According to transition-state theory on rev-vdW-DF2//r2SCAN+rVV10 (no better than guessing on published processes), the initial uptake of (cyclopentadienyl)tris(dimethylamido)hafnium after the inhibitor butanal (100 Pa; a full layer wherever it stays) on clean Ru(0001) vs. amorphous SiO2 with 4.1 OH/nm² (at 10 Pa precursor) (remark: this method missed its lab check on sticking probabilities; first steps on ideal surfaces, not a film's selectivity; one patch of a glass that a learned potential made; the slab has a lower form; this approach missed its lab check on selectivity; uptake on Ru(0001) may be too high) has a lg of the substrate-to-substrate uptake rate ratio, Ru(0001) divided by SiO2, T = 150 °C of -16.3, a lg of the substrate-to-substrate uptake rate ratio, Ru(0001) divided by SiO2, T = 250 °C of -15.3 and a lg of the substrate-to-substrate uptake rate ratio, Ru(0001) divided by SiO2, T = 350 °C of -14.5.